Experiment gives CaO3Ti (perovskite, Pnma) a band gap of 3.49 eV (commercial sample). PBEsol gives CaO3Ti in P4mm, No. 99 (remark: doubtful: it relaxed to a cell whose proportions differ from the given one's by over 8%) a theoretical band gap of 2.2 eV.
r²SCAN gives CGe4Si4Ta in R3m, No. 160 a theoretical band gap of 0.0 eV.